Calculated properties

Crystal & Symmetry & System & Functional & Remark & Result \\
\hline
famatinite Cu3SbS4 & I-42m & -1% biaxial strain in the (001) plane & PET-OMAD-S (machine-learned potential) & - & ΔE vs. the undeformed cell 0.788 meV per atom; direction-averaged in-plane stress σ$_{ip}$ (positive for tension) -0.666 GPa \\
BaSrHf2O6 & P4/mmm & -1% uniaxial strain along [010] & r2SCAN & - & ΔE vs. the undeformed cell 1.149 meV per atom; uniaxial stress (+ tensile, − compressive) -2.576 GPa \\
BaMo$_6$S$_8$ & R$\bar{3}$ & +1.6% biaxial strain in the (0001) plane & PET-OMat-S (machine-learned potential) & - & ΔE vs. the undeformed cell 2.868 meV per atom; direction-averaged in-plane stress σ$_{ip}$ (positive for tension) 1.375 GPa \\
K$_3$Ca$_2$SbO$_6$ & Fddd & -2.4% uniaxial strain along [010] & PBEsol & - & ΔE vs. the undeformed cell 3.787 meV per atom; uniaxial stress (+ tensile, − compressive) -3.351 GPa \\
Cd$_3$Hg$_3$Zn$_2$Se$_8$ & Cmm2 & +1.6% biaxial strain in the (001) plane & PET-OMat-S (machine-learned potential) & - & ΔE vs. the undeformed cell 2.067 meV per atom; direction-averaged in-plane stress σ$_{ip}$ (positive for tension) 0.728 GPa \\
HfZrSn$_4$S$_{12}$ & - & 2D sheet, +4% uniaxial strain along a shortest lattice vector & MACE-MPA-0 (machine-learned potential) & - & ΔE vs. the undeformed cell 11.98 meV per atom; 2D uniaxial stress σ (positive in tension) 2.309 N/m \\
M'-dysprosium orthotantalate & - & -1% biaxial strain in the (010) plane & PET-OMat-S (machine-learned potential) & - & ΔE vs. the undeformed cell 2.657 meV per atom; direction-averaged in-plane stress σ$_{ip}$ (positive for tension) -3.440 GPa \\
cubic barium metatitanate & - & +2% uniaxial strain along [111], other dimensions held & PET-MAD-S 1.6 (machine-learned potential) & - & ΔE vs. the undeformed cell 5.119 meV per atom; uniaxial stress (+ tensile, − compressive) 6.355 GPa \\
SnO2 & P63mc & +4.5% biaxial strain in the (0001) plane, other dimensions held & CHGNet 0.3.0+D3(BJ) (machine-learned potential) & - & ΔE vs. the undeformed cell 50.09 meV per atom; direction-averaged in-plane stress σ$_{ip}$ (positive for tension) 12.66 GPa \\
BN & - & sheet, +0.8% biaxial strain in its plane & PW91 & - & ΔE vs. the undeformed cell 3.757 meV per atom; avg. in-plane σ$_{2D}$ (tension > 0) 2.733 N/m \\
Bi$_4$Te$_2$Se & R$\bar{3}$m & +1.6% uniaxial strain along [1-100] & GFN1-xTB (tight binding) & - & ΔE vs. the undeformed cell 0.628 meV per atom; uniaxial stress (+ tensile, − compressive) 0.499 GPa \\
w-aluminium nitride & - & +2% uniaxial strain along [0001], other dimensions held & MEAM (force field) & - & ΔE vs. the undeformed cell 4.583 meV per atom; uniaxial stress (+ tensile, − compressive) 6.973 GPa \\
Li$_2$CoCl$_4$ & Cmmm & +1.5% uniaxial strain along [010] & SevenNet-l3i5 (machine-learned potential) & - & ΔE vs. the undeformed cell 0.338 meV per atom; uniaxial stress (+ tensile, − compressive) 0.368 GPa \\
ordered In$_{0.5}$Ga$_{0.5}$Sb & P3m1 & -3% biaxial strain in the (10-10) plane & PET-MAD-S 1.6 (machine-learned potential) & - & ΔE vs. the undeformed cell 16.66 meV per atom; direction-averaged in-plane stress σ$_{ip}$ (positive for tension) -2.891 GPa \\
Zn$_4$InScO$_7$ & P6$_3$/mmc & +3% biaxial strain in the (0001) plane, other dimensions held & PBE & - & ΔE vs. the undeformed cell 21.52 meV per atom; direction-averaged in-plane stress σ$_{ip}$ (positive for tension) 8.616 GPa \\
Pb$_3$GeSn$_2$ & Imm2 & +4.5% biaxial strain in the (010) plane, other dimensions held & r2SCAN & doubtful & ΔE vs. the undeformed cell 34.98 meV per atom \\